{"formula": "rutile GeO2", "sg": "P42/mnm", "case": "+1.6% uniaxial strain along [110]", "xc": "DFT-HSE06", "calculated smallest direct gap [eV]": 3.592, "expt.": "unstrained GeO2 (rutile, P42/mnm): band gap = 4.68 eV"}
{"formula": "Zn5MgS2Se4", "sg": "#8", "case": "-1.5% uniaxial strain along [001]", "xc": "DFT-HSE06", "calculated smallest direct gap [eV]": 2.793}
{"formula": "CdThNAs", "sg": "#166", "case": "+1.5% uniaxial strain along [11-20]", "xc": "LDA (VWN)", "calculated smallest direct gap [eV]": 0.436}
{"formula": "SnCa2F8", "sg": "#12", "case": "on the lattice of Sr2SnF8", "xc": "MS-B86bl", "calculated smallest direct gap [eV]": 4.845}
{"formula": "AuLaS2", "sg": "#58", "xc": "DFT-HSE06", "calculated smallest direct gap [eV]": 2.479}
{"formula": "ZnSrBaAs2", "sg": "#36", "case": "on the lattice of BaSrZnP2", "xc": "B1WC", "calculated smallest direct gap [eV]": 1.207}
{"formula": "ordered Sn0.5Si0.5HfO4", "sg": "#12", "case": "on the lattice of SnGe2SiO8", "xc": "DFT-r2SCAN", "calculated smallest direct gap [eV]": 3.518}
{"formula": "ordered Mg0.875Zn0.125O", "sg": "#65", "xc": "DFT-PBEsol", "calculated smallest direct gap [eV]": 3.980}
{"formula": "ordered Ba0.5Sr0.5CaOSe", "sg": "#156", "xc": "TASK", "calculated smallest direct gap [eV]": 4.834}
{"formula": "Na2FrAsS4", "sg": "#121", "xc": "LDA+SOC", "calculated smallest direct gap [eV]": 2.039}
{"formula": "TiAgKF6", "sg": "#149", "case": "on the lattice of KAgZrF6", "xc": "rSCAN", "calculated smallest direct gap [eV]": 3.040}
{"formula": "NaAgF6", "sg": "R-3", "xc": "HISS", "calculated smallest direct gap [eV]": 4.546}
{"formula": "HgBeZn2S4", "sg": "R3m", "xc": "HSE12", "calculated smallest direct gap [eV]": 2.379}
{"formula": "ZnLi2F4", "sg": "#139", "xc": "DFT-r2SCAN", "calculated smallest direct gap [eV]": 6.364}
{"formula": "ordered In0.75Al0.25P0.25As0.75", "sg": "#156", "xc": "optB86b-vdW", "remark": "doubtful: the gap is so narrow that the bands may be crossed or inverted", "calculated smallest direct gap [eV]": 0.121}
{"formula": "ordered NaIn0.5Ga0.5Se2", "sg": "#82", "xc": "PBE0-1/3", "calculated smallest direct gap [eV]": 3.835}